r²SCAN molecular dynamics run on initially bare Cu(110), then modified (added S: 8.4 per nm²), recoil ejection of S from the surface, kick along the outward normal to the S atom, which has 4 S-Cu bonds to the surface and is outermost, 0.72 nm² cell at 0 K, one trajectory after a recoil of 6.292 eV finished: force pulling the S back (at 96.49 fs) = 0.68 eV/Å, force pulling the S back (at 133.91 fs) = 0.25 eV/Å